Compound & Symmetry & Case & Functional & Remark & Result \\
\hline
RuAl & #221 & free-standing 0.84 nm thick (110) film, 4 monolayers & RPBE on rescaled r²SCAN geometries & functionals differ widely on its moments & density of states at the Fermi level 0.922 states/(eV atom) \\
AlI on Al-terminated γ-TiAl(110) & - & - & rev-vdW-DF2 & - & shortest bond from adsorbate Al to surface Ti 2.54 Å; shortest bond from adsorbate Al to surface Al 2.83 Å; Al-I bond length within the adsorbate 2.51 Å \\
otherwise hydrogen-terminated Si(110) surface & - & band of the bend of H bonded to two Si (one mode per cell) at the reacting site after the step SiH3* → SiH* + H2(g) (at two bonded surface atoms (Si-SiH3 and Si-H)), supercell cross-section 1.3 nm² & rev-vdW-DF2 & not checked against measurements; the product may have lower forms & infrared intensity (per cell, field normal to the surface) 1.8 km/mol \\
single Cu atom adsorbed on Mo(100) & - & - & transition-state theory on RPBE with PBEsol's prefactor & the same calculation in r2SCAN+rVV10 missed its lab check on barriers & rate per path of hopping in the second easiest direction (25 °C) 570 s⁻¹; rate per path of hopping in the second easiest direction (100 °C) 56000 s⁻¹; rate per path of hopping in the second easiest direction (250 °C) 1e+07 s⁻¹; rate per path of hopping in the second easiest direction (400 °C) 1.9e+08 s⁻¹ \\